## W2C [P-31m], Cl migration by the interstitial mechanism, in the fastest direction, within the (001) plane, under 1 bar each of HCl and H2, as if the solution stayed dilute and no compound formed
RPBE + harmonic transition-state theory on rescaled r2SCAN geometries and vibrations results
remark: not checked against measurements; reaching this path from the most stable site may cost more
log10 permeability in atoms/(m·s) at 100 °C: -87.8
log10 permeability in atoms/(m·s) at 400 °C: -41.3
log10 permeability in atoms/(m·s) at 800 °C: -19.7

## VSi$_{2}$ [P6$_{2}$22, no. 180], F interstitial migration, ∥ [001] (fastest axis), P_F$_{2}$ = 1 bar, hypothetical dilute solid solution with no compound formed
RPBE + harmonic transition-state theory on rescaled r2SCAN geometries and vibrations results
remark: not checked against measurements; reaching this path from the most stable site may cost more
log10 permeability in atoms/(m·s) at 100 °C: -12.6
log10 permeability in atoms/(m·s) at 400 °C: 1.1
log10 permeability in atoms/(m·s) at 800 °C: 7.4

## CoSi$_{2}$ [Fm$\bar{3}$m, no. 225], O interstitial migration, O$_{2}$ atmosphere at 1 bar, treated as a dilute solid solution with no compound precipitation
PBEsol + harmonic transition-state theory on rescaled r2SCAN geometries and vibrations results
remark: not checked against measurements; one saddle of the network is mostly a move of host atoms, with an assumed prefactor; one hop wasn't confirmed by a DFT saddle, so a barrier may be higher; beyond the dilute limit, so only a formal value
log10 permeability in atoms/(m·s) at 100 °C: 18.1
log10 permeability in atoms/(m·s) at 400 °C: 18.2
log10 permeability in atoms/(m·s) at 800 °C: 18.3

## AlV$_{2}$C [P6$_{3}$/mmc, no. 194], B interstitial migration, fastest diffusion direction, in the (001) plane, p(B$_{2}$H$_{6}$) = p(H$_{2}$) = 1 bar, assuming a dilute solution and no compound formation
RPBE + harmonic transition-state theory on rescaled r2SCAN geometries and vibrations results
remark: not checked against measurements
log10 permeability in atoms/(m·s) at 100 °C: -5.3
log10 permeability in atoms/(m·s) at 400 °C: 9.2
log10 permeability in atoms/(m·s) at 800 °C: 16.1

## TiSi$_{2}$ [Cmcm, no. 63], Br interstitial migration, kick-out configuration with Br in place of Si at the energy minimum, transport along the fastest axis [001], HBr/H$_{2}$ atmosphere with 1 bar of each gas, hypothetical dilute solution with no compound forming
RPBE + harmonic transition-state theory on rescaled r2SCAN geometries and vibrations results
remark: not checked against measurements; the lowest interstitial has a host atom off its site, which may take a high barrier to reach; the small cell strains the saddle, raising its energy; one hop wasn't confirmed by a DFT saddle, so a barrier may be higher; a lower path may have been missed; reaching this path from the most stable site may cost more
log10 permeability in atoms/(m·s) at 100 °C: -106.8
log10 permeability in atoms/(m·s) at 400 °C: -51.5
log10 permeability in atoms/(m·s) at 800 °C: -25.8

## Ta$_{2}$C [P$\bar{3}$m1, no. 164], Cl interstitial migration, Cl on the C site with that C atom displaced, fastest direction, in the (001) plane, 1 bar Cl$_{2}$, dilute limit, no compound formation
r2SCAN+rVV10 + harmonic transition-state theory on rescaled r2SCAN geometries and vibrations results
remark: not checked against measurements; the lowest interstitial has a host atom off its site, which may take a high barrier to reach; in the undisturbed crystal it would dissolve less, bind to vacancies more strongly and perhaps move faster; one saddle of the network is mostly a move of host atoms, with an assumed prefactor; one hop wasn't confirmed by a DFT saddle, so a barrier may be higher; reaching this path from the most stable site may cost more
log10 permeability in atoms/(m·s) at 100 °C: -76.6
log10 permeability in atoms/(m·s) at 400 °C: -34.9
log10 permeability in atoms/(m·s) at 800 °C: -15.5

## AlTiN$_{2}$ [I4$_{1}$/amd, no. 141], P interstitial migration, P on the N site with that N atom displaced, fastest direction, in the (001) plane, 1 bar P2, dilute limit, no compound formation
r2SCAN+rVV10 + harmonic transition-state theory on rescaled r2SCAN geometries and vibrations results
remark: not checked against measurements; the small cell strains the interstitial, raising its energy; the small cell strains the saddle, raising its energy; one saddle of the network is mostly a move of host atoms, with an assumed prefactor
log10 permeability in atoms/(m·s) at 100 °C: -100.6
log10 permeability in atoms/(m·s) at 400 °C: -48.0
log10 permeability in atoms/(m·s) at 800 °C: -23.6

## RuSi [Pm-3m], Br migration by the interstitial mechanism, on the way Br takes a site of Si and pushes that atom out, under 1 bar each of HBr and H2, as if the solution stayed dilute and no compound formed
PBEsol + harmonic transition-state theory on rescaled r2SCAN geometries and vibrations results
remark: not checked against measurements; the small cell strains the interstitial, raising its energy; the small cell strains the saddle, raising its energy; one saddle of the network is mostly a move of host atoms, with an assumed prefactor; the barrier differs much at the rougher settings that chose the path
log10 permeability in atoms/(m·s) at 100 °C: -143.7
log10 permeability in atoms/(m·s) at 400 °C: -72.0
log10 permeability in atoms/(m·s) at 800 °C: -38.7

## Ni2Si [Pnma], Cl migration by the interstitial mechanism, in the fastest direction, along [010], under 1 bar each of HCl and H2, as if the solution stayed dilute and no compound formed
r2SCAN + harmonic transition-state theory results
remark: not checked against measurements; the small cell strains the interstitial, raising its energy; the small cell strains the saddle, raising its energy; an unconverged hop may be higher
log10 permeability in atoms/(m·s) at 100 °C: -86.0
log10 permeability in atoms/(m·s) at 400 °C: -40.0
log10 permeability in atoms/(m·s) at 800 °C: -18.7

## Ti$_{3}$SiC$_{2}$ [P6$_{3}$/mmc, no. 194], O interstitial migration, O on the C site with that C atom displaced, fastest direction, in the (001) plane, 1 bar O$_{2}$, dilute limit, no compound formation
PBEsol + harmonic transition-state theory on rescaled r2SCAN geometries and vibrations results
remark: not checked against measurements; the lowest interstitial has a host atom off its site, which may take a high barrier to reach; reaching this path from the most stable site may cost more; beyond the dilute limit, so only a formal value
log10 permeability in atoms/(m·s) at 100 °C: 35.6
log10 permeability in atoms/(m·s) at 400 °C: 27.6
log10 permeability in atoms/(m·s) at 800 °C: 24.0

## HfB$_{2}$ [P6/mmm, no. 191], F interstitial migration, fastest diffusion direction, in the (001) plane, p(HF) = p(H$_{2}$) = 1 bar, assuming a dilute solution and no compound formation
r2SCAN + harmonic transition-state theory results
remark: not checked against measurements
log10 permeability in atoms/(m·s) at 100 °C: -81.1
log10 permeability in atoms/(m·s) at 400 °C: -37.1
log10 permeability in atoms/(m·s) at 800 °C: -16.6

## TaN [P$\bar{6}$m2, no. 187], Ar interstitial migration, at rest Ar takes a site of N and pushes that atom out, fastest direction [001], 1 bar Ar, dilute limit, no compound formation
PBEsol + harmonic transition-state theory on rescaled r2SCAN geometries and vibrations results
remark: not checked against measurements; the small cell strains the interstitial, raising its energy; a lower, broken-up form of the interstitial isn't counted; the small cell strains the saddle, raising its energy; a lower path may have been missed; reaching this path from the most stable site may cost more
log10 permeability in atoms/(m·s) at 100 °C: -237.2
log10 permeability in atoms/(m·s) at 400 °C: -124.8
log10 permeability in atoms/(m·s) at 800 °C: -72.7